{"formula": "titanium aluminum nitride TiAlN2", "sg": "I4_1/amd", "case": "substitutional lithium impurity at the aluminum site (LiAl), ordered phase of the alloy", "xc": "r²SCAN", "Bader charge of Li [e]": 0.88, "magnetic moment of Li [μB]": 0.0, "relaxation volume [Å³]": -0.3, "shortest Li-N distance [Å]": 2.08}
{"formula": "gas-phase dissociative electron attachment e⁻ + Zr(vinyl)Cl3 → ZrCl3 + C2H3⁻", "xc": "CCSD(T)//ωB97X-D3(BJ)", "remark": "not checked against measurements", "thermochemical threshold energy at 0 K [eV]": 2.73}
{"formula": "InGaZnO4 in a low-density amorphous state at 5.53 g/cm³", "case": "O atom (bonded to 1 In, 2 Ga and 1 Zn; 2.46 Å from the defect) at interstitial H (charge -1; as H on metal; nearest metals Ga at 1.6 Å, Zn at 2.0 Å, Ga at 2.6 Å, Zn at 3.1 Å and In at 3.2 Å)", "xc": "r²SCAN", "remark": "not checked against measurements; a learned potential made the glass; usually not the lowest form at this charge; without the cell's charged background, about 0.2 eV higher per unit of positive charge; with the core hole its sign may differ", "initial-state O 1s binding-energy shift (relative to its element's mean in the defect-free film) [eV]": 0.02, "initial-state O 1s binding-energy shift (relative to the same atom without the defect) [eV]": -0.66}
{"formula": "MoO2Cl* → MoOCl* + O* on Mo(111)", "xc": "harmonic transition-state theory on r²SCAN+rVV10//rev-vdW-DF2", "remark": "the same calculation in rev-vdW-DF2 missed its lab check on barriers", "log10 of the forward rate constant in s⁻¹ (200 °C)": 2.1, "log10 of the forward rate constant in s⁻¹ (300 °C)": 4.1, "log10 of the forward rate constant in s⁻¹ (400 °C)": 5.5, "log10 of the backward rate constant in s⁻¹ (300 °C, per site at unit coverages)": 7.0}
{"formula": "(110) In0.5Ga0.5As capped with Al2O3", "case": "mean line of the regular Al atoms inside the amorphous Al2O3 in a stack", "xc": "r²SCAN ΔSCF on HSE06 geometries", "remark": "one small model of the interface; the alloy is an ordered stand-in", "core-level Al 2p binding energy (from the valence band maximum of In0.5Ga0.5As, calibrated to one measured line) [eV]": 75.69}
{"formula": "tantalum nickel arsenide TaNiAs", "sg": "Pnma", "case": "r2SCAN-optimized geometry with lattice parameters b < a < c", "xc": "GGA-PBEsol", "ballistic conductance per area (across the (001) plane) [×10¹⁵ S/m²]": 0.154, "ballistic conductance per area (across the (100) plane) [×10¹⁵ S/m²]": 0.158, "ballistic conductance per area (across the (010) plane) [×10¹⁵ S/m²]": 0.152, "ballistic conductance per area (across the (110) plane) [×10¹⁵ S/m²]": 0.156, "ballistic conductance per area (across the (101) plane) [×10¹⁵ S/m²]": 0.162, "ballistic conductance per area (across the (011) plane) [×10¹⁵ S/m²]": 0.152}
{"formula": "monoclinic HfO2(001) on amorphous SiO2", "case": "Si atom (bonded to 2 O at 1.62 to 1.76 Å with an angle of 102°; 3.4 Å from the defect's centre; 2.4 Å into the amorphous SiO2 from the interface) at interstitial Hf (charge 0; 1.1 Å into the amorphous SiO2 from the interface) in a stack", "xc": "PBEsol ΔSCF on HSE06 geometries", "remark": "atoms' shifts narrowly missed their lab check; one small model of the interface; includes a wider rearrangement of the stack; atoms move off their sites; a final state kept from drawing electrons into an empty level; the frozen core made Si's shifts 12% too large in test molecules", "core-level Si 2p binding-energy shift (relative to the mean line inside the amorphous SiO2 without the defect) [eV]": -1.36, "initial-state part of the Si 2p shift (relative to the mean line inside the amorphous SiO2 without the defect) [eV]": -0.92, "final-state (screening) part of the Si 2p shift (relative to the mean line inside the amorphous SiO2 without the defect) [eV]": -0.44}
{"formula": "a-In-Ga-O (cation ratio In:Ga = 3:1)", "case": "O atom (bonded to 3 In and 1 Ga; 2.90 Å from the defect) at interstitial H (charge -1; as a hydroxyl; nearest metals Ga at 2.4 Å, Ga at 2.5 Å, In at 2.7 Å, Ga at 2.8 Å and In at 3.0 Å)", "xc": "r²SCAN", "remark": "not checked against measurements; a learned potential made the glass; it may ionize in a larger cell; metals trap two of the electrons, and in HSE06 such forms are almost never as stable as charge +1; includes a lasting rearrangement of the glass; without the cell's charged background, about 0.2 eV higher per unit of positive charge; with the core hole its sign may differ", "initial-state O 1s binding-energy shift (relative to its element's mean in the defect-free film) [eV]": 0.02, "initial-state O 1s binding-energy shift (relative to the same atom without the defect) [eV]": -0.27}
{"formula": "H-terminated Si(001)-(2×1) except at the reaction site", "case": "reaction SiH3CH3(g) → SiH2CH3* + H* (dissociative adsorption) at neighbouring atoms of two dimers in one row (bare Si and bare Si), slab model with a 2.36 nm² lateral cell", "xc": "HSE06-D3(BJ)//r²SCAN+rVV10", "remark": "not checked against measurements", "adsorption energy before reaction (negative if bound) [eV]": -0.44, "reaction energy (from the separated reactants to the product) [eV]": -2.64}
{"formula": "N-substituted 3C-SiC (F-43m) at a doping level of 1.8×10²¹ atoms/cm³ (3.7% of C lattice positions)", "case": "without spin-orbit coupling, periodic arrangement of neutral dopant atoms, undoped bulk r2SCAN cell dimensions", "xc": "LAK on r²SCAN geometries", "remark": "the same calculation in HSE06 missed its lab check", "Fermi level above the valence band edge [eV]": 2.760, "optical effective mass of the electrons [m_e]": 0.391, "unscreened plasma energy [eV]": 2.51}
{"formula": "bare (110) face of RuAl", "case": "Si atom (in C2H6FSi; bonded to F and 2 C, and to Ru of the surface) of reacted SiMe3F (split into C2H6FSi (on Ru) and CH3 (on Ru)), θ = 1.00 nm⁻²", "xc": "RPBE ΔSCF on r²SCAN+rVV10 geometries", "remark": "its lab check passed, but had no case like this; other products may be lower", "core-level Si 2p3/2 binding energy (from the Fermi level, calibrated to one measured line) [eV]": 100.28}
{"formula": "polar dissociation of an isolated AlH(SiH3) molecule to AlH⁺ and SiH3⁻ by electron impact", "xc": "r²SCAN-D4//ωB97X-D3(BJ)", "remark": "not checked against measurements", "thermochemical threshold energy at 0 K [eV]": 8.47}
{"formula": "C–H bond cleavage in adsorbed cyclopentadienyl to give cyclo[CCHCHCHCH]* + H* on Al/Co-terminated CoAl(110)", "xc": "r²SCAN+rVV10//rev-vdW-DF2", "remark": "the same calculation in rev-vdW-DF2 missed its lab check; the slab's lower magnetic state isn't used", "activation barrier from the adsorbed reactant [eV]": 0.87}
{"formula": "gas-phase reaction SiCl(CH3)3 + Si(CH3)(OSiH3)3 → Si(CH3)4 + SiCl(OSiH3)3", "case": "second reactant: a molecular model of a methyl; surface modeled: a low-k organosilicate", "xc": "transition-state theory with Eckart tunneling on r²SCAN-D4//ωB97X-D3(BJ)", "remark": "not checked against measurements; another of the model's groups binds in the highest saddle, which may lie too low", "log10 of the rate constant in cm³ molecule⁻¹ s⁻¹ (100 °C, high-pressure limit)": -46.8, "log10 of the rate constant in cm³ molecule⁻¹ s⁻¹ (200 °C, high-pressure limit)": -40.3, "log10 of the rate constant in cm³ molecule⁻¹ s⁻¹ (300 °C, high-pressure limit)": -36.0, "log10 of the rate constant in cm³ molecule⁻¹ s⁻¹ (400 °C, high-pressure limit)": -33.0}
{"formula": "gaseous Ni(allyl)2⁻", "case": "doublet, anion of: bis(allyl)nickel", "xc": "ωB97X-D3(BJ)", "zero-point energy [eV]": 3.700}
{"formula": "H-terminated 4H-SiC(0001) (one H per surface Si atom)", "case": "etch step (*C)2SiH2 + H(g) → (*C)SiH3 + *C• (H• breaking the Si-C back bond, from the Si side; once the site has reacted with 1 H2), simulation box with 0.98 nm² in-plane area", "xc": "HSE06-D3(BJ)//r²SCAN+rVV10", "remark": "on the hexagonally stacked one of this polytype's two terraces", "calculated gap of the thin slab with its surface states (before the step) [eV]": 3.40, "highest occupied level of the slab (before the step, relative to vacuum) [eV]": -6.45, "lowest unoccupied level of the slab (before the step, relative to vacuum) [eV]": -3.05}